DFT results

RPBE//r2SCAN+rVV10 gives the etch step (*O)3SiF + H(g) → (*O)2SiHF + *O• (H• breaking the Si-O back bond, from the Si side) on am-SiO₂ with 4.1 F per nm² of surface (initial bond lengths at one Si site: Si–F 1.56 Å, Si–O 1.61, 1.62, 1.63 Å, cell area 1.45 nm²) (remark: not checked against measurements; one patch of a glass that a learned potential made; one site of one small amorphous model; the surface is metastable, as it has a lower form) an initial-state adsorption energy E_ads (negative values indicate binding) of 0.18 eV and a reaction energy referenced to the separated reactants of 0.51 eV.
r2SCAN + one-dimensional multiphonon theory with HSE06 coupling gives the (Ca(Al) + v(Al)) complex in AlN (aluminium nitride) (N↑ − N↓ equivalent to 1 μB at q = +1 and 0 μB at q = 0) (remark: the same atoms are lower as another defect; such values missed their lab check badly, and real capture can be far faster) a direct multiphonon hole capture cross-section at room temperature, charge state 0 of 4.6e-18 cm².
PBE0-D3(BJ)//ωB97X-D3(BJ) gives the Cr(CO)₃(N₂)⁻ + CO channel of dissociative attachment to Cr(CO)₄(N₂) in the gas phase (remark: not checked against measurements; the double hybrid and the other functionals disagree) a 0 K thermochemical limit for the reaction of 0.05 eV.
r2SCAN+rVV10 predicts that the reaction SiCl3* + H* → SiCl2* + HCl(g) (elimination from an adsorbed fragment; the group's Cl leaves with the other site's H, and its Si atom bonds to that site) at the two atoms of one dimer (Ge-SiCl3 and Ge-H) on otherwise H-terminated Ge(001)-(2×1) (2.56 nm² slab cell) has a r(Si-Ge), bond formed, in the product geometry of 2.35 angstrom.
r²SCAN gives Ni substituting for Al at the Σ3 (112)[1-10] symmetric tilt grain boundary in L12 Al3Sc (one solute atom per 1.64 nm²) (remark: not checked against measurements; the host has moments that may be an artifact; the cut leaves faces that lie above the crystal's plain ones) an effect of solute on work of separation, per solute atom, Rice-Wang (positive = cohesion-enhancing, negative = embrittling), ground-state solute site on either fracture surface of -0.32 eV, a ΔW_sep (solute at its lowest-energy fracture-surface site) of -0.03 J/m² and an energy to transfer the solute from a substitutional site in bulk Al₃Sc to its most stable site on either fracture surface of -0.53 eV.
r2SCAN with HSE06 band edges predicts that interstitial Ag in zinc-blende GaP [F-43m] (remark: a lower state may be missing) has a ZPL position for hole capture by a center of charge -1 of 1.45 eV, a structural relaxation energy after a defect of charge -1 captures a hole of 0.36 eV, a mean phonon energy E_ph for capture of a hole by the -1 charge state of 20 meV, a classical energy barrier for hole capture by multiphonon emission at charge -1 of 0.81 eV and an emission FWHM at room temperature for hole capture in charge state -1 of 0.33 eV.
RPBE//rev-vdW-DF2 predicts that adsorbed H₂ on Al-terminated RuAl(100) carrying 20.5 pre-adsorbed H per nm² (simulation cell of 1.07 nm² in the surface plane) (remark: the same calculation in rev-vdW-DF2 missed its lab check on clean surfaces) has a chemisorption or physisorption energy (negative if bound) of -0.15 eV and an adsorption energy relative to that on the clean surface (positive = destabilized) of -0.15 eV.
r2SCAN-D4//ωB97X-D3(BJ) predicts that the gas-phase dissociative electron attachment e⁻ + SbMe2(OiPr) → SbMe(OiPr)⁻ + CH3 (remark: not checked against measurements) has a 0 K thermochemical limit for the reaction of 1.37 eV.
r2SCAN on HSE06 geometries predicts that Ta on Zr's site next to Y on Zr's site in monoclinic ZrO2 [P21/c] (charge -1, spin 1/2, about C1 symmetry, nucleus: Zr with 7 O at 2.07 to 2.26 Å, 3.46 Å from the atom with the most spin) (remark: hardly checked against measurements for such a metal; the isotropic part is numerically unsure by about 3 MHz; the isotropic part lacks core polarization; in a test radical the isotropic part was over 25% off the all-electron value) has an isotropic hyperfine parameter a for zirconium-91 of -3.88 MHz.
r2SCAN+rVV10 gives the reaction Ti-O + NH3 → Ti-NH2 + H-O of one molecule with one Ti-O bond in SrTiO₃ glass (at one 1.78 Å bond picked as typical, with the attacked Ti bonded to 4 O, and the leaving O to 1 Ti and 3 Sr at angles of 99°, 108° and 133° to the bond, at the transition state) (remark: a learned potential made the glass; other bonds change too; the attacked bond doesn't fully break) a Bader charge on Ti at the site of attack of 2.18 e, a QTAIM charge of the leaving O atom of -1.34 e, an AIM charge on the nitrogen atom from the reactant molecule of -1.47 e and an AIM charge on the hydrogen atom being transferred of 0.54 e.
HSE06 predicts that the (In(Hf) + Hᵢ) complex in monoclinic hafnium(IV) oxide (overall spin moment 1 μB when the defect charge is -1, 0 μB when it is -2, metastable arrangement when it is -1) (remark: one charge is never the lowest (negative U); the pair isn't bound at some charges; such values missed their lab check) has a relaxation energy in charge state -1, from the equilibrium geometry of charge state -2 of 1.66 eV, a Huang-Rhys parameter for charge state -1, from the relaxed geometry of charge state -2 of 51, an effective vibrational quantum ħΩ at charge -1 along the generalized coordinate Q between charge states -1 and -2 of 29 meV, a relaxation energy in charge state -2, from the equilibrium geometry of charge state -1 of 2.23 eV, a Huang-Rhys parameter for charge state -2, from the relaxed geometry of charge state -1 of 55 and an effective vibrational quantum ħΩ at charge -2 along the generalized coordinate Q between charge states -1 and -2 of 38 meV.
B3LYP-D4/C-PCM gives the transition state in the aqueous cleavage of the Sn-O bond of Sn(OH)3-OIn(OH)2(H2O) (a cluster model of an oxide of In, Ga, Zn or Sn, such as IGZO or ITO) by water (3 further explicit waters, in pure water, hydrolysis; at this point: Sn-O breaks) an imaginary frequency magnitude of 72 cm-1.